Computed values

Compound  Case  Theory  Remark  ¹¹⁵In C_Q [MHz]  Quadrupolar asymmetry
amorphous InGaZnO4 (cooled at 270 K/ps)  In atom (bonded to 4 O; to 5 O without the defect; 3.07 Å from the defect) at an O vacancy (charge +2; the missing O was bonded to 1 In and 2 Zn; nearest metals Zn at 2.6 Å, Zn at 2.7 Å, In at 3.1 Å, Zn at 3.5 Å and Ga at 3.6 Å)  DFT (r2SCAN)  such values missed their lab check, which had only other elements; a learned potential made the glass; includes a lasting rearrangement of the glass  -298  0.61